Task: estimate the CCSD(T)//ωB97X-D3(BJ) result for gaseous MnH (name: manganese monohydride) (remark: not checked against measurements; a ground state's spin is unsure).
Answer: vertical IE 7.12 eV, adiabatic ionisation energy 7.05 eV, EA_v 0.79 eV and EA (adiabatic) 0.81 eV

Q: What does GGA-PBEsol give for P solute at the (101̄3)[12̄10] symmetrical tilt grain boundary in hcp Ru (one solute atom per 0.67 nm²) (remark: the same calculation in r2SCAN missed its lab check)?
A: The ΔE_seg for the most stable segregation site, bulk Ru substitutional reference (negative = attractive) is -1.08 eV.

Task: estimate the r2SCAN+rVV10 result for the band of the rock of CH3 bonded to Si (mixed with the antisymmetric Si-C stretch of CH3 bonded to Si; the 2nd highest in wavenumber of 3 such; 2 modes per cell) at the reacting site after the step Ge-H* + SiMe3(NMe2) → Ge-SiMe3* + HNMe2 on Ge(100)-(2×1), with one H on each dimer atom (1.3 nm² cell) (remark: the product may have lower forms).
Answer: participation of the named motion in the band 58 %

Q: What does r2SCAN + dilute-defect thermodynamics give for a molybdenum self-interstitial in Mo₃Al (Pm3̄n) (in an open site, not as a dumbbell, lowest such form found) (remark: not checked against measurements)?
A: The apparent defect formation energy at 300 °C, stoichiometric composition is 7.68 eV, the effective formation energy at 300 °C with 0.2 at.% excess Al is 8.02 eV and the effective formation energy at 300 °C with 0.2 at.% excess Mo is 7.34 eV.

Q: What does RPBE//rev-vdW-DF2 give for CH₃CH₂CHC surface species on an WSi₂(112) slab (tetragonal, Si-terminated) (remark: the same calculation in rev-vdW-DF2 missed its lab check)?
A: The formation energy referenced to gas-phase CH₄ and H₂ is 4.45 eV.

Task: estimate the RPBE + defect scattering theory result for a titanium vacancy in Ti₅Si₃ (pentatitanium trisilicide) (P6₃/mcm) (the 6g Ti site) (remark: not checked against measurements; only the initial slope, as a whole at.% may add far less).
Answer: average residual resistivity per at.% over crystal directions, dilute limit 64.3 μΩ cm per at.%

Task: estimate the transition-state theory on HSE06-D3(BJ)//r2SCAN+rVV10 (no better than guessing on published processes) result for the initial uptake of PCl3 with no inhibitor on clean silicon (100) with p(2×2) buckled dimers versus amorphous HfO₂ with OH groups at a density of 6.7 nm⁻² (precursor at 10 Pa) (remark: r2SCAN+rVV10 missed its lab check on sticking probabilities; first steps on ideal surfaces, not a film's selectivity; one patch of a glass that a learned potential made; the limits are for a further step that takes 1 s or no time; this approach missed its lab check on selectivity; uptake on bare Si may be too high).
Answer: decadic logarithm of the rate of uptake on adsorbate-free Si normalised to that on HfO₂ (lower bound, 600 °C) 2.6 and upper-bound log10 relative uptake rate on clean, unpassivated Si with respect to HfO₂ at 600 °C 4.1

Q: What does LAK on r2SCAN geometries give for an O atom (bonded to 1 In and 2 Zn; to 1 In and 3 Zn without the defect; 3.31 Å from the defect) at an O vacancy (charge +2; the missing O was bonded to 2 In and 2 Zn; nearest metals Zn at 2.3 Å, In at 2.5 Å, Zn at 3.1 Å, Ga at 3.3 Å and In at 3.3 Å) in amorphous InGaZnO₄ with a low mass density of 5.24 g cm⁻³ (remark: such values missed their lab check; a learned potential made the glass)?
A: The ¹⁷O C_Q is 4.22 MHz.

Task: estimate the PBE0-D3(BJ)//ωB97X-D3(BJ) result for the gas-phase dissociative electron attachment e⁻ + Mo(NtBu)2Br2 → Mo(NtBu)2Br + Br⁻ (remark: not checked against measurements).
Answer: thermodynamic threshold energy at 0 K 0.38 eV

Task: estimate the PBE0-D3(BJ)/SMD//B3LYP-D4 result for wet-chemical Si-H bond oxidation by aqueous PAA (peracetic acid) in a Si(SiH₃)₂(OH)-H cluster representing silicon (3 further explicit waters, etchant at 1 mol/L, multistep oxidation) (remark: this method missed its lab check).
Answer: Gibbs free energy barrier at 25 °C (largest rise from the reactants or any preceding minimum) 82.3 kJ/mol and log10(k_Eyring/s⁻¹) per bond at 25 °C with 1 mol/L etchant -1.6

Task: estimate the optB88-vdW//rev-vdW-DF2 result for CH₄ on CHC-precovered Rh(111) (4.0 CHC/nm²) (1.01 nm² cell) (remark: the same calculation in rev-vdW-DF2 missed its lab check on clean surfaces; the surface itself rearranges).
Answer: adsorption energy ΔE_ads (exothermic negative) -0.29 eV and change in adsorption energy relative to the clean surface (positive = weaker binding) -0.10 eV

Q: What does PBE0-D3(BJ)/SMD//B3LYP-D4 with no outer waters give for the aqueous conversion of [In(C2H3O2)(OH)(H2O)4]⁺ (octahedral, singlet, ligand bound by 1 carboxyl O) to [In(C2H3O2)(OH)(H2O)3]⁺ (octahedral, singlet, ligand bound by 2 carboxyl O) (balanced by liquid water; ligand, in any protonation state: acetate) (remark: not checked against measurements)?
A: The standard Gibbs free energy change at 25 °C is -2.5 kJ/mol.

Task: estimate the ωB97M-V//r2SCAN+rVV10 result for the etch step (*Br)2(*O)2HfBr2 → the surface without it + HfBr4(g) (HfBr4 leaving; once the site has reacted with 4 HBr) on clean amorphous HfO₂ surface (1.19 nm² cell) (remark: not checked against measurements; a lower path may exist; it's only for a move to another site; one patch of a glass that a learned potential made; the saddle may be that of another motion).
Answer: barrier height above an intermediate 0.68 eV and barrier for the reverse step, starting from an intermediate 0.96 eV

Task: estimate the r2SCAN+rVV10 result for the band of the antisymmetric N-H stretch of weakly hydrogen-bonded NH2 bonded to Al (one mode per cell) at the reacting site after the step N-H* + Hf(NMe2)4 → N-Hf(NMe2)3* + HNMe2 on NH₂/H-terminated AlN(101̄0) (one NH₂ on each surface Al, one H on each surface N) (0.9 nm² cell) (remark: the product may have lower forms).
Answer: average length of the bonds undergoing the stretching vibration 1.013 Å and hydrogen-to-nitrogen distance in the hydrogen bond 2.47 Å

Task: estimate the r²SCAN result for an O atom (bonded to 1 In and 2 Zn; 2.84 Å from the defect) at interstitial H (charge -1; as H on metal; nearest metals In at 1.8 Å, In at 2.1 Å, Ga at 3.3 Å, Zn at 3.4 Å and In at 3.6 Å) in amorphous In-Ga-Zn oxide (In:Ga:Zn = 2:2:1) (remark: such values missed their lab check; a learned potential made the glass; usually not the lowest form at this charge).
Answer: ¹⁷O C_Q 4.53 MHz and quadrupolar asymmetry 0.39

Q: What does r2SCAN + Boltzmann transport give for Si-terminated MnP-type NiSi(001) roughened by 0.5 monolayer of its own atoms on random lattice sites (mean of 2 samples, cut with its top layer 0.59 Å above the next (Ni) layer, 103 Å² surface cell) (remark: this method missed its lab check on pure metals; the bare face reconstructs in this cell)?
A: The fraction of drift momentum lost in surface scattering, 1 - p (0 if specular) is 0.637, the surface-scattering contribution to the resistivity–thickness product per surface, thick-film limit, averaged over current directions is 11.26 μΩ cm nm, the (ρ − ρ_bulk)·d per surface of a thick film, current parallel to [010] is 15.98 μΩ cm nm and the (ρ − ρ_bulk)·d per surface of a thick film, current parallel to [100] is 6.59 μΩ cm nm.

Q: What does HSE06 on r2SCAN+rVV10 geometries give for ferroelectric Pca21-phase HfO₂ with uncompensated V_O (6.25% of O sites) (stress-free, Hf32O60 cell, uniform polarization reversal through the tetragonal structure)?
A: The calculated band gap (at the transition state) is 1.4 eV.

Task: estimate the transition-state theory on r2SCAN+rVV10 result for the reaction O-H* + MoO2(acac)2 → O-MoO(OH)(acac)2* (MoO2(acac)2 = bis(acetylacetonato)dioxomolybdenum) on β-Si3N4(0001) with 6.0 OH and 6.0 NH per nm² (1.50 nm² cell, gas at 10 Pa) (remark: this method missed its lab check on sticking probabilities; a higher saddle may lie on the way; an unconfirmed saddle; from a constrained structure, not a true saddle; the product can fall back, so it assumes a further step that takes 1 s; the slab has a lower form; with estimated vibrations).
Answer: log10 of the site-normalized net reaction rate in s⁻¹ at 150 °C, with competing channels neglected -7.8, log10 of the site-normalized net reaction rate in s⁻¹ at 250 °C, with competing channels neglected -9.1, log10 of the site-normalized net reaction rate in s⁻¹ at 350 °C, with competing channels neglected -10.3 and log10 of the site-normalized net reaction rate in s⁻¹ at 450 °C, with competing channels neglected -11.1

Task: estimate the HSE06 on r2SCAN geometries result for an O atom (bonded to 2 In and 2 Zn at 2.01 to 2.25 Å) in amorphous In-Ga-Zn oxide (In:Ga:Zn = 1:3:6) (defect-free, quenched sample 4) (remark: such values missed their lab check; a learned potential made the glass).
Answer: ¹⁷O C_Q -1.51 MHz

Q: What does r2SCAN+rVV10//rev-vdW-DF2 give for loss of the CH₃C(O)CHC(CH₂)O ligand from Ni(CH₃C(O)CHC(CH₂)O)* to the Ni(111) surface, leaving Ni* (remark: this method puts whole depositions too far uphill)?
A: The reaction energy with each species adsorbed separately is 0.60 eV.

Task: estimate the GGA-PBEsol result for tetragonal (P42/nmc) Hf0.5Zr0.5O2 with Gd on 6.25% of the cation sites and compensating vacancies on 1.56% of the O sites (clamped to the polar phase's (111) plane at -1% biaxial strain, in its own lowest orientation, one quasi-random Hf15Zr15Gd2O63 cell) (remark: the same calculation in r2SCAN+rVV10 missed its lab check; the tetragonal cell is distorted, and is tetragonal only on average; functionals disagree widely).
Answer: average low-frequency dielectric constant at constant strain 51.0, clamped out-of-plane static dielectric constant, with the fourfold axis tilted about 55° from the normal 52.6, minimum principal value of the static relative permittivity tensor at fixed strain 24.5, intermediate principal value of the clamped static dielectric tensor 38.8 and ε_max^S (static, largest principal value) 89.7

Q: What does HSE give for lanthanum substituting for zirconium in monoclinic zirconia (P2₁/c) (charge 0, spin 1/2, about C1 symmetry) (remark: a lower, rearranged state exists)?
A: The N↑ − N↓ summed over all La atoms is 0.02 electrons, the N↑ − N↓ summed over all O atoms is 1.01 electrons and the N↑ − N↓ summed over all Zr atoms is -0.03 electrons.

Task: estimate the ωB97M-V//ωB97X-D3(BJ) result for the gas-phase dissociation TaCl4(SMe)⁺ → TaCl4 + SMe⁺ (remark: not checked against measurements).
Answer: dissociation energy (T = 0 K) 3.03 eV

Task: estimate the ωB97M-V/SMD//B3LYP-D4 result for the first transition state for Ge–O bond cleavage in GeH₂(SiH₃)-OH (SiGe cluster model) by H₃PO₄ in water (3 further explicit waters, etchant at 1 mol/L, associative path; at this point: Ge-O forms and H transfer).
Answer: Wiberg bond order between the central Ge and the leaving O 0.53, central Ge atomic charge (IAO) 0.62 e, IAO charge on the leaving O -0.80 e and Wiberg bond index (WBI) for the incipient Ge–O bond 0.18

Q: What does r²SCAN give for CdTe (F-43m) (in shear on (111) along [11-2], other stresses relaxed)?
A: The Cauchy shear stress at 56% shear strain is 1.92 GPa.

Q: What does r²SCAN give for an In atom (bonded to 6 O at 2.09 to 2.41 Å) in In-Ga-O in the amorphous phase (In:Ga at. ratio 1:2) (defect-free, quenched sample 2) (remark: such values missed their lab check, which had only other elements; a learned potential made the glass; the sign means little, as η is near 1)?
A: The ¹¹⁵In quadrupolar coupling constant C_Q is -157 MHz and the quadrupolar asymmetry is 0.98.

Q: What does r²SCAN give for an O atom (bonded to 1 In and 3 Zn; 1.83 Å from the defect) at interstitial H (charge -1; as a hydroxyl; nearest metals Zn at 2.3 Å, Zn at 2.4 Å, Zn at 2.4 Å, Zn at 2.5 Å and In at 2.8 Å) in In-Zn-O in the amorphous phase (In:Zn at. ratio 1:5) (remark: not checked against measurements; a learned potential made the glass; it may ionize in a larger cell; metals trap two of the electrons, and in HSE06 such forms are almost never as stable as charge +1; without the cell's charged background, about 0.2 eV higher per unit of positive charge; with the core hole its sign may differ)?
A: The O 1s binding energy shift in the initial-state approximation, relative to the O mean in the pristine film is 0.79 eV and the initial-state chemical shift of the O 1s XPS binding energy from the same atom's defect-free value is 0.01 eV.

Q: What does r2SCAN ΔSCF on r2SCAN+rVV10 geometries give for a C atom (in a molecule with no bond to the surface; bonded to H and 2 C; one of 5 alike) of intact adsorbed PhSH on a-SiO₂ with OH coverage of 4.1 nm⁻² (coverage 0.69 per nm²) (remark: not checked against measurements; one small patch, and a learned potential made the glass; the surface is metastable, as it has a lower form)?
A: The core-level C 1s binding-energy shift (relative to C bonded to H and 2 C in gaseous PhSH, 1.39 and 1.39 Å from its heavy neighbours) is -0.74 eV, the initial-state part of the C 1s shift (relative to C bonded to H and 2 C in gaseous PhSH, 1.39 and 1.39 Å from its heavy neighbours) is 0.09 eV and the final-state (screening) part of the C 1s shift (relative to C bonded to H and 2 C in gaseous PhSH, 1.39 and 1.39 Å from its heavy neighbours) is -0.83 eV.

Task: estimate the optB88-vdW//rev-vdW-DF2 result for *CH₂NH₂ → *CHNH₂ + *H on CoSi₂(111) (Si-terminated) (remark: the same calculation in rev-vdW-DF2 missed its lab check).
Answer: intrinsic activation energy of the surface step, from the adsorbed reactant 0.54 eV

Q: What does r²SCAN give for near-interface oxygen vacancy in a-HfO₂/a-SiO₂ (1.5 Å into the amorphous SiO2 from interface 1, total charge +1, reaction: H in the O vacancy → the vacancy + H on a nearby anion) (remark: one path at one site in one model; not checked against measurements)?
A: The energy of reaction (final minus initial state) is 2.10 eV.

Task: estimate the a collision-limit estimate on CCSD(T)//PBE0-D3(BJ) result for the gas-phase reaction InMe2F → InMeF + Me (remark: not checked against measurements).
Answer: upper bound on log10(k∞/s⁻¹) at 200 °C -10.6, upper bound on log10(k∞/s⁻¹) at 300 °C -5.6 and upper bound on log10(k∞/s⁻¹) at 400 °C -2.1

Q: What does scalar-relativistic r2SCAN give for the Fe–Pb pair (neutral atoms, isolated) (lowest electronic state found, positive if the Pb end is positive)?
A: The dipole moment μ at an interatomic distance of 0.35 Å is -1.74 D, the dipole moment μ at an interatomic distance of 0.4 Å is -1.30 D, the dipole moment μ at an interatomic distance of 0.45 Å is 1.94 D, the dipole moment μ at an interatomic distance of 0.5 Å is 3.17 D, the dipole moment μ at an interatomic distance of 0.6 Å is 3.75 D and the dipole moment μ at an interatomic distance of 0.7 Å is 4.00 D.